Simulation summary

NiHf2 (Fm-3m) was studied in r2SCAN meta-GGA, where its DOS near EF (about ±0.2 eV) equals 1.477 states/eV per atom. Within DFT-LDA, LuVCd (I4mm) (on the lattice of ScVCd) is found to have a DOS near EF (about ±0.2 eV) of 0.693 states/eV per atom and a mean Fermi velocity ⟨vF⟩ of 3.398 10⁵ m/s.